DFT results

compound & space group & case & functional & d$_{NN}$(Ce–O) at q = 0 [Å] & cerium displacement from the lattice site in the 0 charge state [Å] & d$_{NN}$(Ce–O) at q = -1 [Å] & cerium displacement from the lattice site in the -1 charge state [Å] \\
\hline
HfZrO4 & Cmmm & Ce on Zr's site & HSE06 & 2.19 & 0.00 & 2.27 & 0.00 \\